DFT results

* SnGeS2 (Pmm2): DFT (r2SCAN) S 3p orbital occupancy per atom 4.5, barycentre of the filled part of the S 3p band referenced to the Fermi energy -4.10 eV
* triclinic C10H7Br3N2O (No. 2): r2SCAN+rVV10 C24 -3.6 GPa, C25 -3.2 GPa, C26 0.2 GPa, C34 0.8 GPa, C35 -2.4 GPa, C36 -1.7 GPa